Compound & Symmetry & System & Functional & Remark & Calculated minimum direct band gap [eV] \\
\hline
Bi$_2$SSb$_2$SeTe$_4$ & No. 8 & +1% axial strain in the [001] direction & r2SCAN+D4 & - & 0.590 \\
LaLiSTe & No. 166 & biaxially strained by +1.5% in the (10-10) plane, cell otherwise fixed & GGA-PBEsol & - & 2.383 \\
Fr2AsIBr4 & I4mm & on the lattice of Fr2PIBr4 & DD-r2SCANH & - & 4.454 \\
carbonyl sulfide & No. 160 & - & r2SCAN+rVV10 & - & 5.141 \\
Pb$_2$S$_2$SeSn$_2$Te & No. 6 & +2.4% axial strain in the [100] direction & evGW0@r2SCAN & - & 1.476 \\
AsCaLi & No. 129 & - & GW (G0W0@PBEsol) & - & 1.756 \\
BiO$_6$Pb$_2$Y & No. 12 & - & M06-SX & - & 3.350 \\
Sc4Ge2Br3Cl & Cm & - & HSE06+D3(BJ) & doubtful & 0.255 \\